DFT results

With GGA-PBEsol, we obtain for CdPtSn2O6 (space group Cmmm) a V/N of 12.6 A^3/atom. Calculations on the bismuth gallium oxide BiGaO3 (space group #148) with r²SCAN+D3(BJ) yield a V/N of 14.6 A^3/atom. With PET-MAD-S 1.6 (machine-learned potential), we obtain for Cd3ZnSe3Te (space group Pm) (remark: without LO-TO splitting) a maximum zone-center phonon frequency (no LO-TO splitting) of 206 cm-1. Calculations on the yttrium copper selenide YCuSe2 (space group #12) with r²SCAN yield a formation enthalpy of -1.44 eV atom⁻¹.